First-principles data

Calculations on the point defect B(C) in V3Al2C in No. 213 (1 out of 4) with r²SCAN+D3(BJ)-ATM yield a substitution energy E_sub of 0.6 eV.
Calculations on Ti4MoIr5 in No. 123 with N12 yield a theoretical band gap of 0.0 eV.